{"formula": "HN(CH3)2* → CH3NHCH2* + H* on Mo(110)", "xc": "rev-vdW-DF2", "remark": "this method missed its lab check", "activation energy (E_a) relative to the adsorbed reactant state [eV]": 0.61, "apparent activation energy relative to the gas-phase reactant [eV]": -0.70}
{"formula": "dissociation of adsorbed CHOH into adsorbed COH and H on Mo/N-terminated β-Mo2N(001)", "xc": "RPBE//rev-vdW-DF2", "remark": "the program warned about an electronic state; only an estimate, as no saddle converged", "activation energy (E_a) relative to the adsorbed reactant state [eV]": 0.25}
{"formula": "RhF3* → RhF2* + F* on Rh(111)", "xc": "r²SCAN+rVV10//rev-vdW-DF2", "remark": "the same calculation in rev-vdW-DF2 missed its lab check; the saddle is mainly another motion than the bond's breaking; the slab's lower magnetic state isn't used", "activation energy (E_a) relative to the adsorbed reactant state [eV]": 0.47}
{"formula": "reaction Ni(Me-amd)* → Ni* + Me-amd* on Ni/Si-terminated NiSi(111)", "case": "Me-amd: N,N'-dimethylacetamidinate", "xc": "RPBE//rev-vdW-DF2", "activation energy (E_a) relative to the adsorbed reactant state [eV]": 0.72}